Task: estimate the SCAN result for magnesiochromite (MgCr2O4) (remark: not the ground state).
Answer: net magnetic moment μ 0.86 μB per atom

Task: estimate the LDA+U result for LaYCr2O6 (space group No. 146) (5 GPa).
Answer: net magnetic moment μ 0.00 μB per atom